r2SCAN meta-GGA run on Ca2Al2SiO7 (P21) finished: average phonon frequency of the Ca atoms = 194 cm-1, average phonon frequency of the Al atoms = 491 cm-1, average phonon frequency of the Si atoms = 597 cm-1, average phonon frequency of the O atoms = 485 cm-1
r2SCAN+rVV10 run on antiperovskite Sr3SnO (Pm-3m), at 300 K finished: wavenumber below which vibrational modes carry 50% of the heat current = 63 cm-1, wavenumber below which vibrational modes carry 90% of the heat current = 144 cm-1
r2SCAN meta-GGA run on ordered Mg0.75Zn0.25O (Pmmm, No. 47), for T = 600 K finished: κph = 9.0 W/(m K), κ_lat without phonon-isotope scattering = 9.1 W/(m K), phonon thermal conductivity κph in grains of size 100 nm = 5.8 W/(m K), phononic thermal diffusivity = 2.2 mm²/s, volumetric heat capacity at constant volume = 4.10 MJ/(m³ K), heat-capacity-weighted anharmonic phonon linewidth as a percentage of frequency = 3.8
r2SCAN meta-GGA run on CaTi2SnO6 (Amm2, No. 38), for T = 600 K finished: median mean free path of heat-carrying phonons = 8.1 nm, median vg (heat carriers) = 3.0 km s⁻¹, median phonon lifetime (heat-carrying modes) = 3.2 ps
r2SCAN+rVV10 run on C5H5ClCuN2O3 (C2/c, No. 15) finished: specific heat capacity at constant volume cV (T = 298 K) = 0.824 kJ/(kg K)
r2SCAN with spin–orbit coupling run on Ca3La4O9 (R3, No. 146), electron carriers finished: thermoelectric power (TEP) at 600 K with doping of 1e+18 per cubic centimetre = -538 μV K⁻¹, thermoelectric power (TEP) at 600 K with doping of 1e+19 per cubic centimetre = -341 μV K⁻¹, thermoelectric power (TEP) at 600 K with doping of 1e+20 per cubic centimetre = -158 μV K⁻¹, thermoelectric power (TEP) at 600 K with doping of 1e+21 per cubic centimetre = -25 μV K⁻¹
r2SCAN+rVV10 and r2SCAN run on KSbP2Se6 (P21) (remark: signs depend on the cell's orientation) finished: d34 coefficient = -1.6 pC/N, d36 coefficient = -7.2 pC/N
r2SCAN meta-GGA run on aluminum tetraoxycarbide (Al4CO4) (Cmc21, No. 36) finished: one-dimensional rms displacement of Al atoms at 0 K = 0.043 Å, one-dimensional rms displacement of C atoms at 0 K = 0.050 Å, one-dimensional rms displacement of O atoms at 0 K = 0.053 Å
r2SCAN meta-GGA run on HfW2O8 (P213) finished: vibrational Helmholtz free energy at 50 K = 70 meV/atom, vibrational Helmholtz free energy at 100 K = 67 meV/atom, vibrational Helmholtz free energy at 200 K = 54 meV/atom, vibrational Helmholtz free energy at 298 K = 33 meV/atom, vibrational Helmholtz free energy at 600 K = -65 meV/atom, vibrational Helmholtz free energy at 1000 K = -250 meV/atom
r2SCAN meta-GGA run on Y2ScInS6 (R3), at 300 K finished: median mean free path of heat-carrying phonons = 43 nm, median vg (heat carriers) = 2.4 km s⁻¹, median phonon lifetime (heat-carrying modes) = 14 ps
r2SCAN+rVV10 run on gallium(II) sulfide (GaS) (C2/m, No. 12) finished: formation energy from the elements = -0.74 eV/atom [measured: GaS (P63/mmc): formation enthalpy -209.3 kJ/mol (298 K)]
r2SCAN with spin–orbit coupling run on terbium formate (Tb(HCO2)3) (R3m, No. 160), mobile holes (h⁺) finished: (PF/τ)_max (300 K) = 50 ×10¹⁰ W/(m K² s), (PF/τ)_max (600 K) = 75 ×10¹⁰ W/(m K² s), (PF/τ)_max (900 K) = 89 ×10¹⁰ W/(m K² s)
r2SCAN meta-GGA run on PbHoCuSe3 (Pnma) finished: vibrational Helmholtz free energy at 50 K = 19 meV/atom, vibrational Helmholtz free energy at 100 K = 11 meV/atom, vibrational Helmholtz free energy at 200 K = -18 meV/atom, vibrational Helmholtz free energy at 298 K = -59 meV/atom, vibrational Helmholtz free energy at 600 K = -228 meV/atom, vibrational Helmholtz free energy at 1000 K = -513 meV/atom
r2SCAN with spin–orbit coupling run on potassium tetrahydridozincate (K2ZnH4) (Pnma, No. 62), mobile holes (h⁺) finished: thermoelectric power (TEP) at 900 K with doping of 1e+18 per cubic centimetre = 770 μV K⁻¹, thermoelectric power (TEP) at 900 K with doping of 1e+19 per cubic centimetre = 572 μV K⁻¹, thermoelectric power (TEP) at 900 K with doping of 1e+20 per cubic centimetre = 374 μV K⁻¹, thermoelectric power (TEP) at 900 K with doping of 1e+21 per cubic centimetre = 181 μV K⁻¹
r2SCAN meta-GGA run on LaRu2Si2 (I4/mmm, No. 139) finished: plasma frequency = 4.2 eV, vF,rms = 0.58 ×10⁶ m/s, total density of states at EF (spin up + spin down) = 0.36 per eV per atom, electron-phonon coupling strength = 0.25, transport electron-phonon coupling constant = 0.26, phonon energy at which the cumulative transport electron-phonon coupling reaches half its total = 15 meV
r2SCAN meta-GGA run on barium metasilicate (BaSiO3) (R-3m, No. 166) finished: average phonon frequency of the Ba atoms = 125 cm-1, average phonon frequency of the Si atoms = 455 cm-1, average phonon frequency of the O atoms = 465 cm-1
r2SCAN meta-GGA run on FeB-type thorium monosilicide finished: electron-phonon coupling strength = 0.48, Σλ_ν/λ for the three lowest phonon branches (ν = 1–3) = 26 %, Tc = 0.78 K, anisotropic superconducting transition temperature = 1.3 K, Tc^McMillan = 0.99 K, critical temperature Tc estimated with the Allen–Dynes equation = 1.0 K
r2SCAN meta-GGA run on ordered CuGaSe0.5S1.5 (C2, No. 5) finished: one-dimensional rms displacement of Cu atoms at 0 K = 0.052 Å, one-dimensional rms displacement of Ga atoms at 0 K = 0.043 Å, one-dimensional rms displacement of Se atoms at 0 K = 0.041 Å, one-dimensional rms displacement of S atoms at 0 K = 0.049 Å
PBEsol with spin–orbit coupling run on LaRhSn (P-62m) finished: ħω_p,a = 2.5 eV, plasma frequency ωp along c = 2.8 eV
r2SCAN+rVV10 and r2SCAN run on CdS (P63mc) finished: wavenumber of the most intense Raman band = 239 cm-1, percentage contribution of the strongest mode to the total integrated Raman intensity = 43, scattering efficiency of the most intense Raman band = 73 ×10⁻⁹ per cm per sr, differential Raman cross section per unit volume summed over all lines = 170 ×10⁻⁹ per cm per sr, average electronic dielectric constant = 5.46 [measured: CdS (hexagonal, P63mc): electronic permittivity 5.3 (298 K)]
r2SCAN meta-GGA run on BaInIO6 (P312), at 300 K finished: lattice thermal conductivity κL in the a direction = 4.7 W/(m K), lattice thermal conductivity along [010] = 4.7 W/(m K), LTC along the c-axis = 3.2 W/(m K)
r2SCAN+U run on MnInGaO4 (Imma) finished: mean phonon frequency = 333 cm-1, TD derived from the average phonon frequency = 639 K, width of the largest phonon bandgap = 0 cm-1, zero-point energy correction = 62.0 meV/atom, specific heat capacity at constant volume cV (T = 298 K) = 0.455 kJ/(kg K)
r2SCAN with spin–orbit coupling run on Ag4CdGe2S7 (Cc, No. 9), electron carriers finished: thermoelectric power (TEP) at 900 K with doping of 1e+18 per cubic centimetre = -424 μV K⁻¹, thermoelectric power (TEP) at 900 K with doping of 1e+19 per cubic centimetre = -234 μV K⁻¹, thermoelectric power (TEP) at 900 K with doping of 1e+20 per cubic centimetre = -85 μV K⁻¹
r2SCAN+U and HSE06 run on MgMn5O7F (R3m, No. 160) finished: strongest IR peak position = 501 cm-1, integrated intensity of the strongest infrared absorption band = 2366 km/mol, total IR intensity = 8455 km/mol, maximum polar-mode LO frequency ωLO = 663 cm-1